First-principles data

| Compound | Case | Functional | Remark | Log10 of the uptake rate on oxidised Ru over that on SiO2 (150 °C) | Log10 of the uptake rate on oxidised Ru over that on SiO2 (250 °C) | Log10 of the uptake rate on oxidised Ru over that on SiO2 (350 °C) |
|---|---|---|---|---|---|---|
| disordered RuO2 layer on Ru(0001), with 3.8 OH per nm² (a model of ruthenium's native oxide) versus amorphous SiO2 with 4.1 OH per nm² | initial uptake of tetrakis(dimethylamido)zirconium with no inhibitor, precursor at 10 Pa | transition-state theory on r2SCAN+rVV10 (no better than guessing on published processes) | this method missed its lab check on sticking probabilities; first steps on ideal surfaces, not a film's selectivity; one patch of a glass that a learned potential made; the slab has a lower form; this approach missed its lab check on selectivity; uptake on SiO2 may be too high; uptake on oxidised Ru may be too high | 0.0 | 0.0 | 0.0 |